Simulation summary

At the r2SCAN meta-GGA level, H7 Rh2 Sr1 [Fd-3m] shows a H Bader charge of -0.25 e.
According to HSE06 hybrid DFT, Al1 Ge1 Se1 [R-3m] has a calculated electronic band gap of 1.4 eV.